{"compound": "InGaZnO4 (amorphous)", "system": "Zn atom (bonded to 5 O; 2.47 Å from the defect) at interstitial H (charge -1; as a hydroxyl; nearest metals Zn at 2.5 Å, Zn at 2.5 Å, Ga at 2.7 Å, In at 2.9 Å and Ga at 3.0 Å)", "method": "r²SCAN", "remark": "not checked against measurements; a learned potential made the glass; it may ionize in a larger cell; metals trap two of the electrons, and in HSE06 such forms are almost never as stable as charge +1; without the cell's charged background, about 0.2 eV higher per unit of positive charge; with the core hole its sign may differ", "initial-state Zn 1s binding-energy shift (relative to its element's mean in the defect-free film) [eV]": 0.10, "initial-state Zn 1s binding-energy shift (relative to the same atom without the defect) [eV]": 0.02}
{"compound": "amorphous phase of In-Ga-Zn-O with 1:3:2 cation stoichiometry", "system": "Zn atom (neighbours O at 1.91, 1.92 and 2.02 Å; H at 1.87 Å; nearest metal Ga at 2.96 Å; 1.87 Å from the defect) at interstitial H (charge -1; as H on metal; nearest metals Zn at 1.9 Å, In at 1.9 Å, Ga at 2.6 Å, In at 2.8 Å and Zn at 2.8 Å)", "method": "r²SCAN", "remark": "not checked against measurements; a learned potential made the glass; usually not the lowest form at this charge; includes a lasting rearrangement of the glass; without the cell's charged background, about 0.2 eV higher per unit of positive charge; with the core hole its sign may differ", "initial-state Zn 1s binding-energy shift (relative to its element's mean in the defect-free film) [eV]": 0.43, "initial-state Zn 1s binding-energy shift (relative to the same atom without the defect) [eV]": 0.84}
{"compound": "amorphous phase of In-Ga-Zn-O with 5:1:6 cation stoichiometry", "system": "Zn atom (bonded to 4 O; 3.48 Å from the defect) at an O vacancy (charge 0; the missing O was bonded to 2 In and 1 Ga; nearest metals Ga at 1.5 Å, In at 1.8 Å, Zn at 3.2 Å, In at 3.3 Å and Zn at 3.4 Å)", "method": "r²SCAN", "remark": "not checked against measurements; a learned potential made the glass; includes a lasting rearrangement of the glass; with the core hole its sign may differ", "initial-state Zn 1s binding-energy shift (relative to its element's mean in the defect-free film) [eV]": 0.17, "initial-state Zn 1s binding-energy shift (relative to the same atom without the defect) [eV]": -0.10}
{"compound": "amorphous In-Zn oxide (In:Zn = 1:1)", "system": "Zn atom (neighbours O at 1.96, 1.97 and 2.01 Å; H at 1.75 Å; nearest metal Zn at 2.74 Å; 1.75 Å from the defect) at an O vacancy holding one H (charge +1; as H on metal; the missing O was bonded to 1 In and 3 Zn; nearest metals Zn at 1.9 Å, Zn at 2.0 Å, Zn at 2.2 Å, In at 2.4 Å and Zn at 3.0 Å)", "method": "r²SCAN", "remark": "not checked against measurements; a learned potential made the glass; without the cell's charged background, about 0.2 eV higher per unit of positive charge; with the core hole its sign may differ", "initial-state Zn 1s binding-energy shift (relative to its element's mean in the defect-free film) [eV]": 0.87, "initial-state Zn 1s binding-energy shift (relative to the same atom without the defect) [eV]": 0.84}
{"compound": "amorphous phase of In-Ga-Zn-O with 1:1:2 cation stoichiometry", "system": "Zn atom (bonded to 4 O; 3.21 Å from the defect) at an O vacancy holding one H (charge -1; as H on metal; the missing O was bonded to 1 Ga and 2 Zn; nearest metals Ga at 1.8 Å, Zn at 2.0 Å, Zn at 2.6 Å, Zn at 3.2 Å and Zn at 3.7 Å)", "method": "r²SCAN", "remark": "not checked against measurements; a learned potential made the glass; it may ionize in a larger cell; metals trap two of the electrons, and in HSE06 such forms are almost never as stable as charge +1; includes a lasting rearrangement of the glass; without the cell's charged background, about 0.2 eV higher per unit of positive charge; with the core hole its sign may differ", "initial-state Zn 1s binding-energy shift (relative to its element's mean in the defect-free film) [eV]": 0.26, "initial-state Zn 1s binding-energy shift (relative to the same atom without the defect) [eV]": 0.01}
{"compound": "amorphous indium-zinc oxide (1:5 In:Zn)", "system": "Zn atom (bonded to 4 O; 3.51 Å from the defect) at an O vacancy holding one H (charge -1; as H on metal; the missing O was bonded to 4 Zn; nearest metals Zn at 1.8 Å, Zn at 1.9 Å, Zn at 2.2 Å, Zn at 2.8 Å and Zn at 3.4 Å)", "method": "r²SCAN", "remark": "not checked against measurements; a learned potential made the glass; it may ionize in a larger cell; metals trap two of the electrons, and in HSE06 such forms are almost never as stable as charge +1; without the cell's charged background, about 0.2 eV higher per unit of positive charge; with the core hole its sign may differ", "initial-state Zn 1s binding-energy shift (relative to its element's mean in the defect-free film) [eV]": 0.12, "initial-state Zn 1s binding-energy shift (relative to the same atom without the defect) [eV]": 0.05}
{"compound": "amorphous indium-zinc oxide (1:3 In:Zn)", "system": "Zn atom (bonded to 4 O; 2.86 Å from the defect) at an O vacancy (charge 0; the missing O was bonded to 3 In and 1 Zn; nearest metals In at 2.0 Å, In at 2.0 Å, In at 2.7 Å, Zn at 2.7 Å and Zn at 2.9 Å)", "method": "r²SCAN", "remark": "not checked against measurements; a learned potential made the glass; it may ionize in a larger cell; with the core hole its sign may differ", "initial-state Zn 1s binding-energy shift (relative to its element's mean in the defect-free film) [eV]": 0.47, "initial-state Zn 1s binding-energy shift (relative to the same atom without the defect) [eV]": 0.01}
{"compound": "amorphous phase of In-Ga-Zn-O with 4:2:3 cation stoichiometry", "system": "Zn atom (bonded to 4 O; 2.78 Å from the defect) at interstitial H (charge -1; as a hydroxyl; nearest metals In at 2.6 Å, In at 2.8 Å, Zn at 2.8 Å, In at 2.9 Å and Zn at 3.0 Å)", "method": "r²SCAN", "remark": "not checked against measurements; a learned potential made the glass; it may ionize in a larger cell; metals trap two of the electrons, and in HSE06 such forms are almost never as stable as charge +1; without the cell's charged background, about 0.2 eV higher per unit of positive charge; with the core hole its sign may differ", "initial-state Zn 1s binding-energy shift (relative to its element's mean in the defect-free film) [eV]": -0.02, "initial-state Zn 1s binding-energy shift (relative to the same atom without the defect) [eV]": -0.31}